First-principles data

At the TASK level, extra O atom at an interstitial site near the amorphous La2O3/amorphous SiO2 interface (1.8 Å into the amorphous La2O3 from interface 1, bonded to 4 La at charge +2, bonded to 4 La at charge -2) (remark: one site in one model; a metastable level in HSE06; includes a wider rearrangement of the stack; the defect moves or rebonds away from this site; not converged with the cell's size; the same calculation in HSE06 missed its lab check) shows a transition level above valence band of amorphous La2O3 (0/-1) of 1.23 eV and a transition level above valence band of amorphous La2O3 (-1/-2) of 0.56 eV.